compound, case, method, remark, result
"clean Si(001)-2×1, with its top layer of As", "neutral N atom on Si's site, 2.36 nm² cell", RPBE//r2SCAN+rVV10, r2SCAN+rVV10 missed its lab check; includes a rearrangement of the surface; the dopant has lost some of that site's bonds, "E(layer 3, between dimer rows) − E(layer 9) 0.22 eV"
Si(001)-(2×1)-H surface with the in-plane lattice strained −1.5% from its unstrained value, "neutral S atom on Si's site, slab model with a 2.29 nm² lateral cell", r2SCAN+rVV10, this method missed its lab check, "E(layer 3, between dimer rows) − E(layer 9) 0.16 eV; E(layer 4, between dimer rows) − E(layer 9) 0.08 eV; ΔE(9→4) under a dimer row, negative when favorable 0.05 eV; segregation energy to the 6th atomic layer from the 9th (negative = energetically favored) 0.00 eV; ΔE_seg (ninth layer to top layer, H of that site removed as ½ H2), negative if favourable -1.23 eV"